Calculated properties

DFT (r2SCAN) predicts that Ga substituting for Si (site 1 of 4) in SnSi4C5 (P3m1) (1 in 16) has a substitution energy of 1.9 eV.
DFT (PBEsol) gives a W-on-Ta substitution (next to 6 Nb and 2 Ta) in orthorhombic ordered Ta$_{0.1875}$Nb$_{0.8125}$ (Amm2) (1-in-6 replacement) a substitution energy of -0.2 eV.
optPBE-vdW gives a Nb-on-Hf substitution in hexagonal Hf$_2$Zr$_7$ (P$\bar{6}$2m) (1-in-6 replacement) a substitution energy of 0.4 eV.
DFT (r2SCAN) gives a Ba-on-Ta substitution in trigonal ditantalum nitride (Ta$_2$N) (P$\bar{3}$1m) (1-in-18 replacement) a substitution energy of 6.1 eV.
DFT (r2SCAN) predicts that a Fe-on-Mo substitution (site 3 of 3) in orthorhombic WMo$_3$Se$_4$Te$_4$ (Pmm2) (1-in-6 replacement) (remark: doubtful: it includes the strain energy of another functional's geometry) has a substitution energy of 2.2 eV.
MS-B86bl gives a Pb-on-Ge substitution in rhombohedral Li$_2$BaCd$_2$Ge$_2$ (R$\bar{3}$m) (1-in-8 replacement) (remark: doubtful: it includes the strain energy of another functional's geometry) a substitution energy of 0.2 eV.
hybrid DFT (HSE06) gives a P-on-As substitution in rhombohedral ordered LaAs$_{0.5}$Sb$_{0.5}$ (R$\bar{3}$m) (1-in-7 replacement) (remark: doubtful: it includes the strain energy of another functional's geometry) a substitution energy of 0.2 eV.
PET-MAD-S 1.6+D3(BJ) (machine-learned potential) gives an Ag-on-Sr substitution in cubic antiperovskite Sr$_3$SnO (1-in-24 replacement) a substitution energy of 2.2 eV.
MACE-MPA-0 (machine-learned potential) predicts that a Bi-on-Ca substitution in orthorhombic potassium calcium chloride (KCaCl$_3$) (Cmcm) (1-in-6 replacement) (remark: doubtful) has a substitution energy of 5.4 eV.
r²SCAN+D3(BJ) predicts that Br substituting for O (site 3 of 4) in SrBi2O4 (C2/m) (1 in 16) has a substitution energy of 2.5 eV.
r²SCAN+rVV10 predicts that a Ba-on-Cs substitution in hexagonal CsCaAt$_3$ (P6$_3$/mmc) (1-in-6 replacement) (remark: doubtful: it includes the strain energy of another functional's geometry) has a substitution energy of 1.7 eV.
hybrid DFT (HSE06) gives a Rh-on-Ti substitution in anatase (titanium dioxide) (1-in-10 replacement) (remark: doubtful: it includes the strain energy of another functional's geometry) a substitution energy of 8.5 eV.
DFT (PBEsol) predicts that a Ta-on-Nb substitution in trigonal NbWSi$_3$C$_5$ (P3m1) (1-in-4 replacement) has a substitution energy of -0.1 eV.
DFT (PBEsol) gives Se substituting for P (site 2 of 4) in In7AlP4As4 (Cm) (1 in 12) (remark: doubtful) a substitution energy of 0.0 eV.
DFT (r2SCAN) gives Zn substituting for Cu in AgCu (R-3m) (1 in 16) a substitution energy of -0.4 eV.
DFT (r2SCAN) predicts that a Ca-on-La substitution in hexagonal La$_2$Ni$_2$GeAs (P$\bar{6}$m2) (1-in-8 replacement) has a substitution energy of 0.8 eV.